Calculated properties

When Zn3SSeTe (010) in Cm (4.1 Å thick film) is calculated with DFT-PBE, the mean NN distance is 2.357 Å, the geometric slab thickness excluding atomic radii is 3.022 Å and the shortest interatomic distance is 2.271 Å.